Computed values

hexagonal Hf₂MgB₆ (P6/mmm, hexagonal) was studied in GGA-PBEsol, where its lowest zone-centre optic mode frequency (negative when imaginary) equals 174.2 cm-1, its basal-plane resistivity due to electron-phonon scattering at 300 K equals 7.719 μΩ-cm, its ρ_ph(300 K) along c equals 10.03 μΩ-cm, its dimensionless electron–phonon coupling λ_el-ph equals 0.240 and its mean free path of electrons at 300 K equals 20.66 nm.
Within MACE-MPA-0 (machine-learned potential), tetragonal ZnCuSr₂N (P4/mmm, tetragonal) is found to have a formation enthalpy of -0.28 eV/atom.
tetragonal AgIrCa₂C (P4/mmm, tetragonal) was studied in vdW-DF-cx, where its DOS near E_F (about ±0.2 eV) equals 0.361 states/eV per atom.
rhombohedral Ga₄CdP₄Se (R3m, rhombohedral) was studied in r2SCAN+D3(BJ)-ATM, where its formation enthalpy equals -0.52 eV/atom.